First-principles data

| formula | system | functional | remark | result |
|---|---|---|---|---|
| β-Si3N4(0001) slab covered with 6.0 Cl/nm² and 6.0 NH/nm² | etch step (*N)2(*NH)SiCl + HCl(g) → (*N)(*NH)SiCl2 + *NH (HCl breaking the Si-N back bond (to *N)), cell area 1.50 nm² | r2SCAN+rVV10 | one edge is a state of the slab's back | energy of the highest occupied state of the initial slab, referenced to vacuum -6.42 eV; energy of the lowest unoccupied state of the initial slab, referenced to vacuum -1.85 eV |
| (101)-oriented alpha-cristobalite SiO2 with a silanol number of 4.9 OH/nm2 (all single silanols) | reaction O-AlCl2* + H2 → O-AlHCl* + HCl (co-reactant's ligand exchange; following O-H* + AlCl3 → O-AlCl2* + HCl; the grafted Al is bonded to one O and one OH of the surface), cell area 1.63 nm² | r2SCAN+rVV10 | - | vacuum-aligned highest occupied eigenvalue of the slab in the final state without any gas-phase product -7.91 eV; lowest unoccupied energy level of the product slab with respect to vacuum, without any gaseous by-product -1.80 eV; shift in the cell's dipole toward the vacuum after the step and purge of any gaseous product, referenced to the pre-step surface 0.12 e Å |
| Ge(100)(2×1) with two H atoms per dimer (one on each Ge) | etch step (*Ge)GeCl3 → *GeCl + GeCl2(g) (GeCl2 leaving; once the site has reacted with 2 HCl), cell area 1.28 nm² | r2SCAN+rVV10 | its k-points omit Γ, so the gap may be too wide; may include the relief of strain in an etched pit | vacuum-aligned highest occupied level of the product slab, free of gaseous products -5.13 eV; vacuum-aligned lowest unoccupied level of the product slab, free of gaseous products -3.63 eV |
| Si(100)-(2×1) with a monolayer of hydrogen (one H on every dimerized Si) | reaction Si-H* + PO(OMe)3 → Si-PO(OMe)2* + MeOH (ligand exchange on a hydrogen-ended surface), cell area 1.18 nm² | r2SCAN+rVV10 | its k-points omit Γ, so the gap may be too wide | energy of the slab's highest occupied state with respect to vacuum prior to reaction -5.26 eV; E_LUMO of the slab vs. vacuum (before the step) -3.56 eV; vacuum-aligned highest occupied eigenvalue of the slab in the final state without any gas-phase product -4.91 eV |
| amorphous Al2O3 with 7.2 F per nm² | etch step *AlF + *O + HF(g) + H2O(g) → *AlF-F + *O-H + H2O(g) (HF splitting its H-F bond over AlF and O, with H2O as the proton's relay), at a site with one Al that starts bonded to F at 1.78, O at 1.80, O at 1.88, O at 1.88 and O at 1.88 Å, 1.11 nm² cell | r2SCAN+rVV10 | one patch of a glass that a learned potential made; one site of one small amorphous model; the surface is metastable, as it has a lower form | energy of the highest occupied state of the initial slab, referenced to vacuum -8.39 eV; energy of the lowest unoccupied state of the initial slab, referenced to vacuum -3.91 eV |
| AlN(10-10), with one OH on each top Al and one H on each top N | etch step *Al + *OH + HCl(g) + H2O(g) → *Al-Cl + H2O(g) + H2O(g) (HCl turning OH into H2O, with H2O as the proton's relay), 0.93 nm² cell | r2SCAN+rVV10 | the surface is metastable, as it has a lower form | energy of the highest occupied state of the initial slab, referenced to vacuum -6.95 eV; energy of the lowest unoccupied state of the initial slab, referenced to vacuum -1.85 eV; vacuum-aligned highest occupied level of the product slab, free of gaseous products -7.27 eV; vacuum-aligned lowest unoccupied level of the product slab, free of gaseous products -2.15 eV |